Computed values

orthorhombic AlPt₂Sc₂ [Immm] (on the lattice of Sc2Co2Al) was studied in r2SCAN, where its calculated band gap equals 0.00 eV. Within PBEsol+DMFT, cubic CuAl₂O₄ (copper aluminate) [Fd3̄m] is found to have a calculated band gap of 4.84 eV. trigonal Cu₂RbCsSbP [P3̄m1] was studied in HSE06, where its calculated band gap equals 0.00 eV. hexagonal WTeO₆ [P6/mmm] (+2.4% biaxial strain in the (11-20) plane) was studied in PBEsol, where its calculated band gap equals 0.00 eV. Within HSE06, MnN2Se2 [C2/m] (spins 120° spiral) is found to have a calculated band gap of 0.00 eV. Within HSE06, tetragonal AlCuPt₂ [P4/mmm] is found to have a calculated band gap of 0.00 eV. Within r2SCAN+D4, tetragonal Bi₃Be₄Cs [P4/mmm] is found to have a calculated band gap of 0.00 eV. Fe2P-type palladium silicide (-3% biaxial strain in the (11-20) plane, other dimensions held) was studied in HISS, where its calculated band gap equals 0.00 eV. In the lab, unstrained Pd2Si (P-62m) shows a band gap of 0 eV (a metal, no gap).